| formula | symmetry | system | functional | result |
|---|---|---|---|---|
| Ba2AlVSe6 | P4/mmm | - | PW91 | density of states within about 0.2 eV of the Fermi level 0.736 states/eV per atom |
| monoclinic ordered Ta0.6Nb0.4C | No. 12 | +2% strain applied along the [010] axis | DFT-r2SCAN | density of states within about 0.2 eV of the Fermi level 0.321 states/eV per atom; energy relative to the unstrained cell 6.970 meV/atom; uniaxial stress, positive in tension 9.799 GPa |
| cubic AuSb2 | No. 225 | - | DFT-PBEsol | density of states within about 0.2 eV of the Fermi level 0.329 states/eV per atom; elastic constant C11 93.96 GPa; elastic constant C12 79.21 GPa; elastic constant C44 -8.06 GPa |
| trigonal NiGeS2 | No. 164 | - | LAK | density of states within about 0.2 eV of the Fermi level 0.621 states/eV per atom; mean Fermi velocity 4.289 10⁵ m/s |